First-principles data

InP, O$_{P}$-O$_{P}$, charge +1, spin 1/2, about Cs symmetry, nucleus: In with 1 O at 2.43 Å and 2 P at 2.62 Å, with the most spin by HSE06 (remark: this charge is never the stable one; the isotropic part lacks core polarization) -> isotropic hyperfine coupling constant a$_{iso}$ for ¹¹⁵In 4359 MHz, axial component of the ¹¹⁵In hyperfine tensor, (A∥ − a$_{iso}$)/2 80.8 MHz
zinc-blende GaAs (F-43m), S on As's site next to Zn on Ga's site, charge 0, C3v symmetry by RPBE at r2SCAN's lattice -> average S–Ga bond length (3 bonds of the defect S, 64-site supercell, single k-point) 2.443 Å
an α-In2Se3-type monolayer of GaInTe3 (Te-Ga-Te-In-Te from the bottom), the polar form is the one with its fourfold metal below, in a form with sixfold metals and the middle anion centred (AbCaB), on the polar form's lattice by r²SCAN (remark: not checked against measurements; the gap closes away from the polar form, so it's sensitive to the k-mesh) -> energy relative to the polar phase 589.33 meV per 5-atom cell
CHOH adsorbed on Mo(321) precovered with 1.2 C6H6 per nm², 1.67 nm² cell by optB88-vdW//rev-vdW-DF2 (remark: the same calculation in rev-vdW-DF2 missed its lab check on clean surfaces; the clean surface's cell may differ in width) -> shift in adsorption energy vs. the clean surface (positive if weaker) 0.00 eV
gaseous Ru(CH3N(CH3)NH)F4 by ωB97X-D3(BJ) (remark: spin-contaminated; a ground state's spin is unsure) -> permanent dipole moment 9.82 D
the gas-phase dissociation V(vinyl)4 → V(vinyl)3 + C2H3 by ωB97M-V//ωB97X-D3(BJ) (remark: not checked against measurements) -> D_0 2.07 eV
amorphous In-Ga-Zn-O (In:Ga:Zn = 1:4:1), Zn atom (bonded to 4 O; 3.44 Å from the defect) at an O vacancy with one H 3.1 Å away (charge -1; as H on metal; the missing O was bonded to 3 Ga; the metals nearest to the vacant site are Ga at 1.6 Å, Ga at 2.3 Å, Ga at 2.6 Å, Ga at 3.0 Å and Zn at 3.2 Å) by r²SCAN (remark: not checked against measurements; a learned potential made the glass; it may ionize in a larger cell; metals trap two of the electrons, and in HSE06 such forms are almost never as stable as charge +1; includes a lasting rearrangement of the glass; without the cell's charged background, about 0.2 eV higher per unit of positive charge; with the core hole its sign may differ) -> Zn 1s XPS binding energy shift (initial-state approximation) referenced to the mean of all Zn sites in the defect-free film 0.30 eV, initial-state Zn 1s core-level shift (CLS) from the same atom's binding energy in the pristine structure -0.21 eV
hexagonal La$_2$O$_3$ (P$\bar{3}$m1, no. 164), Si$_{La}$-O$_{i}$, charge 0, spin 1/2, about C1 symmetry by r2SCAN on HSE06 geometries (remark: this charge is never the stable one) -> total lanthanum spin population 0.00 electrons, total oxygen spin population 1.00 electrons, total silicon spin population 0.00 electrons
(101)-oriented alpha-cristobalite SiO$_2$ with 4.9 Q3 Si-OH surface sites per nm², band of the O-C stretch of CH3 bonded to O (mixed with the Hf-O stretch of O bonded to C and Hf; the highest in wavenumber of 3 such; one mode per cell) at the reacting site before the step O-Hf(OMe)3* + H2O → O-Hf(OH)(OMe)2* + MeOH (earlier: Hf(OMe)4 monomer binds at O-H and loses OMe as MeOH), 1.6 nm² cell by r2SCAN+rVV10 (remark: such values missed their lab check in r2SCAN+rVV10) -> harmonic vibrational wavenumber ν̃ 1207 1/cm, harmonic wavenumber with deuterium substituted for hydrogen 1204 1/cm
2H-MoS$_2$:W (P63/mmc, [W] = 7.7×10²⁰ cm⁻³, 4.17% of Mo sites), bulk layered crystal, periodic array of neutral dopants, at the undoped r2SCAN+rVV10 lattice, no spin-orbit coupling by HSE06 on r2SCAN+rVV10 geometries (remark: not checked against measurements) -> E$_C$,K − E$_{CBM}$ (undoped host) 0.001 eV, doping-induced change in the K conduction-valley energy relative to the CBM 0.009 eV
bixbyite In$_2$O$_3$, Mo$_{In}$-F$_{i}$, charge 0, spin 1, on the In site with 6 O at a mean 2.19 Å, about C1 symmetry, nucleus: Mo with 6 O at 1.96 to 2.17 Å and 1 F at 2.07 Å, part of the defect and with the most spin by HSE06 (remark: transition-metal guests' couplings missed their lab check; the orbital term is left out, and may be large) -> ⁹⁵Mo Fermi-contact hyperfine constant 89.9 MHz, anisotropic ⁹⁵Mo hyperfine constant b (A∥ = a + 2b) -11.2 MHz
amorphous In-Zn oxide (In:Zn = 1:5), In atom (bonded to 6 O at 2.13 to 2.33 Å), defect-free, quenched sample 6 by r²SCAN (remark: such values missed their lab check, which had only other elements; a learned potential made the glass) -> C_Q (e²qQ/h) of ¹¹⁵In -165 MHz, EFG asymmetry parameter η 0.17